Computed values

* ruthenium tetraphosphide (space group C222_1): DFT-PBEsol formation enthalpy -0.50 eV/atom
* calcium hafnium titanium oxide (Ca2HfTiO6) (space group P4/mbm): optB88-vdW formation enthalpy -3.73 eV/atom
* cobalt vanadium phosphide (CoV3P4) (space group Pm): DFT-PBEsol formation enthalpy -0.82 eV/atom
* La-Al-In compound La4Al3In (space group C2/m): r2SCAN+SOC formation enthalpy -0.51 eV/atom